Calculated properties

compound  space group  theory  Poisson's ratio (Hill average)  longitudinal speed of sound in a polycrystal [km/s]  transverse speed of sound in a polycrystal [km/s]  elastic Debye temperature [K]
CaSiF6  Fm-3m  HSE06  0.312  6.489  3.395  454.9